Computed values

| crystal | theory | remark | σ[ε(+2/0) − E_v] across sites at the VBM [eV] |
|---|---|---|---|
| self-trapped holes (a peroxide at charge +2) in amorphous InGaZnO4 (cooled at 3 K/ps) | HISS | a learned potential made the glass; not checked against measurements, and a related check on crystals missed | 0.13 |